formula & case & theory & remark & log₁₀ of the barrier-crossing rate (s⁻¹ per free site) from the gas phase at 25 °C and 1 Torr & log₁₀ of the barrier-crossing rate (s⁻¹ per free site) from the gas phase at 250 °C and 1 Torr & log₁₀ of the barrier-crossing rate (s⁻¹ per free site) from the gas phase at 600 °C and 1 Torr & log10 of the forward rate constant (s⁻¹) at 25 °C, starting from the adsorbed reactant & log10 of the forward rate constant (s⁻¹) at 250 °C, starting from the adsorbed reactant \\
\hline
amorphous SiO2 with 4.1 F per nm² & etch step (*O)3SiF + HF(g) → (*O)2SiF2 + *OH (HF breaking the Si-O back bond), at the Si that starts bonded to F at 1.56, O at 1.61, O at 1.62 and O at 1.64 Å, whose 1.64 Å bond breaks, 1.45 nm² cell & transition-state theory on HSE06-D3(BJ)//r2SCAN+rVV10 & r2SCAN+rVV10 missed its lab check on barriers; one patch of a glass that a learned potential made; one site of one small amorphous model; the surface is metastable, as it has a lower form & -14.5 & -7.3 & -3.3 & -8.9 & -0.1 \\